DFT results

Calculations on the ZrSSe-on-HfSe2 bilayer, AbC BcA stacked, with the ZrSSe layer ordered Se-Zr-S upward (bottom-up stacking notation, uppercase anions, strained into a commensurate 1×1 cell) with HSE06 on r2SCAN+rVV10 geometries (remark: not checked against measurements) yield a calculated bandgap of 1.04 eV.

Calculations on a bilayer of α-In2Se3-type In2Te3 (fourfold side up) on α-In2Se3-type In2Te3 (fourfold side down) in AbBcA BcAaB stacking (stacking sequence read from the bottom up, capital letters denote anions) with LDA (remark: not checked against measurements; a layer's own planes slip at some shifts, so it may keep its form only by symmetry) yield a calculated bandgap of 0.32 eV.

With optB86b-vdW, we obtain for a bilayer of α-In2Se3-type Al2Se3 (fourfold side down) on α-In2Se3-type Al2Se3 (fourfold side up) in AcBbA BaAcB stacking (sites lettered from the bottom, anions in capitals) (remark: not checked against measurements) a calculated bandgap of 1.52 eV.

Calculations on a bilayer of H-WSeTe (Te-W-Se from the bottom) on H-WSeTe (Se-W-Te from the bottom) in AbA BcB stacking (stacking sequence read from the bottom up, capital letters denote anions) with HSE06 on r2SCAN+rVV10 geometries (remark: not checked against measurements) yield a calculated bandgap of 1.74 eV.

Calculations on AlN:Zn,Mo (25 and 8.33 cat%, respectively), layered hexagonal structure with the layers fixed flat (stress-free, Al32Zn12Mo4N48 SQS supercell, one configuration) with HSE06 on r2SCAN+rVV10 geometries (remark: this method missed its lab check; a structure wasn't relaxed in its final electronic state; an electronic state is unsure; a structure has almost no gap, so the k-mesh may be too coarse) yield a calculated bandgap (counting any defect levels) of 0.39 eV.

With DD-PBE0 on r2SCAN+rVV10 geometries, we obtain for an anatase TiO2/ZrO2 (001) superlattice (alternating 5 and 1 cation planes, zero stress, space group C2) (remark: not checked against measurements) a calculated bandgap of 3.50 eV.

With HSE06 on r2SCAN+rVV10 geometries, we obtain for cation-codoped polar orthorhombic ZrO2 containing Ba (6.25% of cation sites) and Nb (12.5% of cation sites) (stress-free, Zr26Nb4Ba2O64 SQS supercell, one configuration) (remark: not checked against measurements) a calculated bandgap (counting any defect levels) of 3.98 eV.

Calculations on zinc-blende-type AlN alloyed with In and Y at cation fractions of 16.7% and 16.7%, respectively (stress-free, Al32In8Y8N48 SQS supercell, one configuration) with LDA (remark: the same calculation in HSE06 missed its lab check) yield a calculated bandgap (counting any defect levels) of 2.32 eV.